Crystal  Space group  System  Method  Remark  Result
Pt3Ag2  P-3m1  Ir substituting for Pt (next to 3 Ag and 9 Pt), 1 in 21  HSE06  -  electronic DOS in a window of about ±0.4 eV centered on the Fermi energy 0.546 states/eV per atom
TaW₅Mo₂  No. 139  neutral Mo_{Ta}, periodic cell with 32 atoms  HSE06  -  electronic DOS in a window of about ±0.4 eV centered on the Fermi energy 0.334 states/eV per atom
SnGe₅  No. 25  neutral Ge_{Sn}, periodic cell with 24 atoms  r2SCAN+SOC  -  electronic DOS in a window of about ±0.4 eV centered on the Fermi energy 0.037 states/eV per atom
Zr₃PtPd₂Al₃  No. 157  Ni_{Pd}, 1 of 6 replaced  r2SCAN  -  electronic DOS in a window of about ±0.4 eV centered on the Fermi energy 0.604 states/eV per atom
In₃Te₄  No. 166  Br_{Te} (3-fold site), 1 of 16 replaced  rVV10  doubtful  electronic DOS in a window of about ±0.4 eV centered on the Fermi energy 0.323 states/eV per atom
AlB2-type vanadium diboride  -  Te_{B}, 3.12% Te-doped  PBEsol  -  electronic DOS in a window of about ±0.4 eV centered on the Fermi energy 0.475 states/eV per atom
Zr₂O  No. 164  C_{O}, 1 of 9 replaced  r2SCAN  -  electronic DOS in a window of about ±0.4 eV centered on the Fermi energy 0.414 states/eV per atom
NbPd₉Ag₂  No. 123  neutral Ag_{Pd} (site 2 of 4), periodic cell with 24 atoms  r2SCAN+D3(BJ)  -  electronic DOS in a window of about ±0.4 eV centered on the Fermi energy 0.676 states/eV per atom
Hf₂AlN MAX phase  -  neutral N_{Al}, periodic cell with 32 atoms  PBEsol  -  electronic DOS in a window of about ±0.4 eV centered on the Fermi energy 0.375 states/eV per atom
Ir₃Cu  No. 12  neutral V_{Ir} (next to 3 Cu and 9 Ir), periodic cell with 36 atoms  HISS  -  electronic DOS in a window of about ±0.4 eV centered on the Fermi energy 0.494 states/eV per atom
Ni₅ZnAl₂  No. 65  neutral V_{Zn}, periodic cell with 32 atoms  PBEsol  -  electronic DOS in a window of about ±0.4 eV centered on the Fermi energy 0.642 states/eV per atom
YCo₂SiP  No. 107  C_{P}, 1 of 5 replaced  PBEsol  -  electronic DOS in a window of about ±0.4 eV centered on the Fermi energy 0.691 states/eV per atom; spin polarization around the Fermi energy 4.76 %; net spin magnetic moment per cell 1.11 μ_B; highest spin magnetic moment among all atomic sites 0.164 μ_B
AuGa  No. 62  Si_{Ga}, 25% Si-doped  PBEsol  -  electronic DOS in a window of about ±0.4 eV centered on the Fermi energy 0.270 states/eV per atom
Ca₂Zn₃Al  No. 194  Mg_{Zn}, 1 of 18 replaced  HSEsol  -  electronic DOS in a window of about ±0.4 eV centered on the Fermi energy 0.329 states/eV per atom
Mo₃C₂Si  No. 194  Re_{Mo} (6-fold site), 1 of 24 replaced  SG4  -  electronic DOS in a window of about ±0.4 eV centered on the Fermi energy 0.690 states/eV per atom
Ca₃Ni₄Cu₄  No. 121  -  PBEsol  -  electronic DOS in a window of about ±0.4 eV centered on the Fermi energy 0.701 states/eV per atom
Au₁₂CuIn₃  No. 123  neutral V_{Au} (site 2 of 5), periodic cell with 32 atoms  PBEsol  -  electronic DOS in a window of about ±0.4 eV centered on the Fermi energy 0.330 states/eV per atom
Co₂NiCuAl₄  No. 123  neutral Hᵢ, periodic cell with 32 atoms  N12  -  electronic DOS in a window of about ±0.4 eV centered on the Fermi energy 0.529 states/eV per atom; spin polarization around the Fermi energy -2.66 %; net spin magnetic moment per cell 1.159 μ_B; highest spin magnetic moment among all atomic sites 0.217 μ_B
TiNbMnRu  No. 99  Re_{Mn}, 1 of 8 replaced  PBEsol  -  electronic DOS in a window of about ±0.4 eV centered on the Fermi energy 0.407 states/eV per atom
Ni₂In₃  No. 164  Ti_{Ni}, 1 of 12 replaced  r2SCAN  -  electronic DOS in a window of about ±0.4 eV centered on the Fermi energy 0.395 states/eV per atom
InGa₃N₂As₂  No. 35  -  r2SCAN-L  -  electronic DOS in a window of about ±0.4 eV centered on the Fermi energy 0.119 states/eV per atom
YSc₅S₆  No. 12  -  PBEsol  -  electronic DOS in a window of about ±0.4 eV centered on the Fermi energy 0.515 states/eV per atom
Zr₅S₈  No. 166  -  LDA  doubtful  electronic DOS in a window of about ±0.4 eV centered on the Fermi energy 0.424 states/eV per atom
Hf₄AuZnC₂  No. 187  neutral V_{Zn}, periodic cell with 32 atoms  r2SCAN  -  electronic DOS in a window of about ±0.4 eV centered on the Fermi energy 0.555 states/eV per atom
VW  No. 221  Mo_{V}, 1 of 16 replaced  HSE06  -  electronic DOS in a window of about ±0.4 eV centered on the Fermi energy 0.686 states/eV per atom
HfNb₄C₃  No. 194  N_{C} (site 2 of 2), 16.7% N-doped  BEEF-vdW  -  electronic DOS in a window of about ±0.4 eV centered on the Fermi energy 0.618 states/eV per atom
MgCr₅Se₈  No. 119  -  WC  -  electronic DOS in a window of about ±0.4 eV centered on the Fermi energy 0.304 states/eV per atom; spin polarization around the Fermi energy 98.24 %; highest spin magnetic moment among all atomic sites 3.265 μ_B
Ca₂Rh₃As  No. 166  Ni_{Rh}, 1 of 12 replaced  PBEsol  -  electronic DOS in a window of about ±0.4 eV centered on the Fermi energy 0.535 states/eV per atom
MnPdTe  R3m  Cd substituting for Mn, 1 in 8  PBEsol  -  electronic DOS in a window of about ±0.4 eV centered on the Fermi energy 0.267 states/eV per atom; spin polarization around the Fermi energy -13.93 %; net spin magnetic moment per cell 4.884 μ_B; highest spin magnetic moment among all atomic sites 4.198 μ_B
MgSc₂Au₄In  No. 166  neutral V_{In}, periodic cell with 32 atoms  PBEsol  -  electronic DOS in a window of about ±0.4 eV centered on the Fermi energy 0.496 states/eV per atom
MoPd₆Zn  No. 123  Nb_{Mo}, 1 of 4 replaced  GAM  -  electronic DOS in a window of about ±0.4 eV centered on the Fermi energy 0.644 states/eV per atom
PtPd₉Bi₂  No. 123  neutral V_{Pd} (site 3 of 4), periodic cell with 24 atoms  PBEsol  -  electronic DOS in a window of about ±0.4 eV centered on the Fermi energy 0.974 states/eV per atom